Simulation summary

formula & symmetry & functional & result \\
\hline
Cu16CdZn7Si7PoTe32 & P-42m, tetragonal & r2SCAN with spin-orbit coupling & share of Rashba's pattern in the conduction edge's spins in r2SCAN 0.00 %; share of the conduction edge's spins on one axis in r2SCAN 50 %; overall share of the conduction edge's spins on one axis in r2SCAN 50 %; valley splitting of the valence edge in r2SCAN 0.000 meV \\
BaLu2Hf4S12 & C2/m, monoclinic & r2SCAN with spin-orbit coupling & share of Rashba's pattern in the conduction edge's spins in r2SCAN 0.00 %; valley splitting of the valence edge in r2SCAN 0.000 meV \\
ZnTcO3F3 & Pmn21, orthorhombic & r2SCAN with spin-orbit coupling & share of Rashba's pattern in the conduction edge's spins in r2SCAN 99 %; share of the conduction edge's spins on one axis in r2SCAN 61 %; overall share of the conduction edge's spins on one axis in r2SCAN 52 %; valley splitting of the valence edge in r2SCAN 0.000 meV \\